Simulation summary

Crystal, Space group, Method, Result
Ti4CuGaN2, P-6m2, DFT (r2SCAN), "plasma energy 3.22 eV; root mean square (RMS) electron velocity on the Fermi surface 2.93 ×10⁵ m/s; resistivity–mean free path product (ρλ) 15.3 ×10⁻¹⁶ Ω m²; ħω_p,min 2.52 eV; maximum Drude plasma frequency 3.51 eV; resistivity × MFP along the best axis 13.6 ×10⁻¹⁶ Ω m²"
MgCoMnO4, P2/m, r²SCAN+U, elastic stiffness constant C46 -13.9 GPa